{"formula": "orthorhombic MoO2F2", "sg": "Cmcm", "xc": "HSE06", "high-frequency dielectric constant": 3.39, "index of refraction": 1.84, "birefringence Δn": 0.335, "reflectance R (hν < Eg)": 0.088, "electronic polarizability volume [Å³ per formula unit]": 6.68}
{"formula": "6H-perovskite Ba3DyRu2O9", "xc": "r2SCAN and HSE06", "high-frequency dielectric constant": 5.59, "ionic dielectric constant ε_ion": 18.7, "index of refraction": 2.36, "birefringence Δn": 0.504, "reflectance R (hν < Eg)": 0.164, "electronic polarizability volume [Å³ per formula unit]": 31.6}